First-principles data

orthorhombic CuNiPd₄Sn₂ in Pmmm was studied in DFT-r2SCAN, where its lowest optical phonon frequency at Γ (imaginary shown as negative) equals 83.85 cm^-1.
Within DFT-HSE06, tetragonal HfN₂Nb₃ in P4mm is found to have a lowest optical phonon frequency at Γ (imaginary shown as negative) of 117.0 cm^-1.
cubic Lu₃S₄ in I-43d was studied in MACE-MPA-0 (machine-learned potential), where its lowest optical phonon frequency at Γ (imaginary shown as negative) equals 43.34 cm^-1.
Within EAM (force field), hexagonal Au₂Mo in P6/mmm is found to have a lowest optical phonon frequency at Γ (imaginary shown as negative) of 11.21 cm^-1.